compound  symmetry  observed  theory  result
tetragonal Rh4Ga3Sn  #123  -  PBEsol  density 10.77 g/cm³; formation energy ΔE_cp relative to the most competing phases 43 meV per atom; density of states at the Fermi level 0.33 per eV per atom
tetragonal La5Si4  #92  density 5.372 g/cm³ (X-ray)  r2SCAN  density 5.25 g/cm³; formation energy ΔE_cp relative to the most competing phases 6 meV per atom; cohesive energy 5.03 eV atom⁻¹; density of states at the Fermi level 0.71 per eV per atom
monoclinic Be2Sc2Al4O11  #15  -  r2SCAN  density 3.63 g/cm³; cohesive energy 6.48 eV atom⁻¹
RbSbS3  P21  -  r2SCAN+rVV10  density 3.44 g/cm³; formation energy ΔE_cp relative to the most competing phases 40 meV per atom; cohesive energy 3.23 eV atom⁻¹
rhombohedral PtBe  #166  -  r2SCAN  density 13.98 g/cm³; formation energy ΔE_cp relative to the most competing phases 316 meV per atom; cohesive energy 5.19 eV atom⁻¹; density of states at the Fermi level 0.36 per eV per atom
GdTaO4  P2/c  -  r2SCAN+rVV10  density 8.91 g/cm³; formation energy ΔE_cp relative to the most competing phases -69 meV per atom; cohesive energy 7.57 eV atom⁻¹
Y2NiSiCl2  P3m1  -  r2SCAN+rVV10  density 4.17 g/cm³; formation energy ΔE_cp relative to the most competing phases -75 meV per atom; cohesive energy 5.22 eV atom⁻¹; density of states at the Fermi level 0.30 per eV per atom
orthorhombic LaBi2Se  #63  -  rev-vdW-DF2  density 8.39 g/cm³; formation energy ΔE_cp relative to the most competing phases 110 meV per atom; density of states at the Fermi level 0.30 per eV per atom